Simulation summary

| compound | system | method | atomic-sphere magnetic moment of the H at t = 2.27 fs [μB] | atomic-sphere magnetic moment of the H at t = 5.34 fs [μB] | atomic-sphere magnetic moment of the H at t = 9.99 fs [μB] | atomic-sphere magnetic moment of the H at t = 16.6 fs [μB] |
|---|---|---|---|---|---|---|
| HF-modified Ge(100) (3.1 HF nm⁻² added to the bare p(2×2) buckled-dimer surface) | recoil ejection of H from the surface, kick along the outward normal to the H atom, which has 1 H-Ge bond to the surface and lies 0.12 Å below the highest atom, 1.28 nm² cell at 0 K, one trajectory after a recoil of 3.308 eV | r²SCAN molecular dynamics | 0.00 | 0.24 | 0.34 | 0.37 |